- FeCoB (110) surface [Fmmm], 7.1 Å thick film: PBEsol spin polarization near the Fermi level -33.83 %, largest single-site spin moment (m_max) 2.667 μB
- CoAuCuIn [F-43m]: LDA (remark: doubtful) spin polarization near the Fermi level -9.37 %, largest single-site spin moment (m_max) 0.143 μB
- MnPd2Li [Fm-3m], (110) surface, 8.5 Å film: PW91 spin polarization near the Fermi level -22.95 %, largest single-site spin moment (m_max) 3.976 μB
- CoCu [P-6m2], (11-20) surface, 6.1 Å film: PW91 (remark: doubtful) spin polarization near the Fermi level -73.67 %
- Cu3Au-type MnPt3 (111) surface, 6.7 Å thick film: PBE (remark: doubtful) spin polarization near the Fermi level -2.96 %
- half-Heusler NiMnSb [F-43m], (110) surface, 6.3 Å film: PBE (remark: doubtful: the average over energy may be far from the value at the Fermi level itself, and can even change the other way) spin polarization near the Fermi level 40.38 %
- L21 Co2FeAl, neutral missing Al atom, calculated in a cell of 32 atoms: PBEsol (remark: doubtful: the average over energy may be far from the value at the Fermi level itself, and can even change the other way) spin polarization near the Fermi level -4.61 %
- Y3TiO6 [R3]: PBEsol (remark: doubtful: the average over energy may be far from the value at the Fermi level itself, and can even change the other way) spin polarization near the Fermi level 89.59 %
- CaCo2As2 [I4/mmm], As-site Ge, 25% Ge doping: r2SCAN+rVV10 (remark: doubtful: the average over energy may be far from the value at the Fermi level itself, and can even change the other way) spin polarization near the Fermi level 6.72 %
- NiCu, (100)-oriented film, approximately 8 Å thick, {111} in cubic notation, with palladium replacing the outermost copper: WC spin polarization near the Fermi level -63.65 %
- CuAl2 [P-3m1], Cu-site Mn, sublattice concentration 1/9: PBEsol spin polarization near the Fermi level -21.50 %, net spin magnetic moment per cell 2.442 μB, largest single-site spin moment (m_max) 2.435 μB
- Ti2MnOs [Fm-3m]: LDA (remark: doubtful) spin polarization near the Fermi level -21.34 %, largest single-site spin moment (m_max) 0.493 μB
- VSnSe4 [C2/m], 2D sheet, 2-layer-thick film: LDA (remark: doubtful) spin polarization near the Fermi level 1.15 %
- VCo2Al [Fm-3m], neutral Co vacancy, 32-atom cell: r2SCAN+rVV10 (remark: doubtful: the average over energy may be far from the value at the Fermi level itself, and can even change the other way) spin polarization near the Fermi level 73.43 %
- CoAgCu3 (010) surface [Imm2], 3.7 Å thick film: PBE spin polarization near the Fermi level -64.48 %, largest single-site spin moment (m_max) 1.893 μB
- Pt3Au2Cu, (100)-oriented film, about 9 Å thick, orientation given in the ordered crystal's axes, with nickel in place of the outermost gold: PBE spin polarization near the Fermi level -44.91 %, largest single-site spin moment (m_max) 0.888 μB
- FeCoPtNi (110) surface [P4mm], 3.7 Å thick film: LDA spin polarization near the Fermi level -57.64 %
- Ni (001) surface, 10.6 Å thick film: PBEsol spin polarization near the Fermi level -81.77 %, largest single-site spin moment (m_max) 0.728 μB
- MnFeNi2 (100) surface [I-4m2], 3.5 Å thick film: PBEsol (remark: not the ground state) spin polarization near the Fermi level -61.56 %, largest single-site spin moment (m_max) 3.737 μB
- full-Heusler VCo2Sn: PBE (remark: doubtful: the average over energy may be far from the value at the Fermi level itself, and can even change the other way) spin polarization near the Fermi level 57.75 %
- Co (001) surface [Fd-3m], 6.0 Å thick film: PBE spin polarization near the Fermi level -72.34 %, largest single-site spin moment (m_max) 1.896 μB
- α′-CoFe (110) surface, 11.9 Å thick film: PBEsol (remark: doubtful) spin polarization near the Fermi level -59.58 %
- Fe2CoNi2 [Cm], Mn substituting for Fe (next to 2 Co, 4 Fe and 6 Ni), 25% Mn: rev-vdW-DF2 spin polarization near the Fermi level -36.33 %, net spin magnetic moment per cell 16.52 μB, largest single-site spin moment (m_max) 2.958 μB
- NiFe (11-20) surface [P-6m2], 8.6 Å thick film: r2SCAN (remark: doubtful) spin polarization near the Fermi level -49.34 %
- Ba2Mn3As2O2 [I-4m2], Ge substituting for As, 1 in 8: PBE (remark: doubtful: the average over energy may be far from the value at the Fermi level itself, and can even change the other way) spin polarization near the Fermi level -17.49 %
- Li4Fe4P2SbAs [I4mm]: PBE spin polarization near the Fermi level -21.96 %, largest single-site spin moment (m_max) 0.242 μB
- Heusler VMn2Al [Fm-3m], Al-site Ga, 25% Ga doping: PBEsol (remark: doubtful: the average over energy may be far from the value at the Fermi level itself, and can even change the other way) spin polarization near the Fermi level -75.37 %
- CoAl [P4/mmm], neutral missing Co atom, -0.5% biaxial strain in the (001) plane, 32-atom supercell: PBE (remark: doubtful) spin polarization near the Fermi level 1.98 %
- CuCr2Se4 [I41/amd], Fe substituting for Cu, 1 in 4: PBEsol spin polarization near the Fermi level 30.09 %, net spin magnetic moment per cell 24.7 μB, largest single-site spin moment (m_max) 2.838 μB
- MnNiP [P-62m], Ni-site Cu, 11.1% Cu doping: LDA (remark: doubtful: the average over energy may be far from the value at the Fermi level itself, and can even change the other way) spin polarization near the Fermi level -42.85 %
- Fe3Co2Ni (110) surface [P4/mmm], 6.1 Å thick film: PBEsol (remark: doubtful) spin polarization near the Fermi level -52.44 %
- Pr2O3 (0001) surface [P-3m1], 5.9 Å thick film: PBEsol spin polarization near the Fermi level 100 %, largest single-site spin moment (m_max) 1.882 μB